formula	case	method	remark	position of the 0/-1 level above the valence-band top of orthorhombic Hf0.5Zr0.5O2 [eV]
interstitial H near the interface of orthorhombic Hf0.5Zr0.5O2(100) on amorphous SiO2	6.2 Å into the orthorhombic Hf0.5Zr0.5O2 from interface 2, bonded to 1 O at charge +1, bonded to 1 Hf + 1 Zr at charge -1	TASK	one site in one model; a metastable level in HSE06; the H stays a proton, with its electrons on the stack's own atoms; the same calculation in HSE06 missed its lab check	1.93